Within r2SCAN on HSE06 geometries, an interstitial yttrium atom (Y_i) in c-silicon (charge +2, spin 1/2, about C3v symmetry, nucleus: Si with 4 Si at 2.31 to 2.54 Å and 1 Y at 2.55 Å, 2.55 Å from the atom with the most spin) (remark: the isotropic part lacks core polarization) is found to have a ²⁹Si isotropic hyperfine coupling constant of -97.1 MHz and a b(²⁹Si) (A∥ = a + 2b) of -4.55 MHz.